[BSE on r2SCAN] Bi2Al4O9 [Pbam]: X-ray linear dichroism (XLD) at the oxygen K edge = 2.71 Mb, redshift of the first oxygen K-edge peak from the conduction band onset by the Bethe-Salpeter equation = 1.2 eV
[r²SCAN] (11-2) Fe6Ga2Al surface [C2/m]: E_vac − E_F = 4.57 eV
[r²SCAN] Al2(SeO4)3 [R-3]: maximum directional lattice thermal conductivity at 300 K from the Boltzmann transport equation with r2SCAN = 2.53 W/m-K
[r2SCAN, for the best-conducting or the mean polarisation] AcIr3Ga2 [P6/mmm] (remark: above a zero of ε1 at 3.38 eV that is too damped to count): lowest plasmon energy for the electric field along the most conductive direction or averaged over directions = 13.54 eV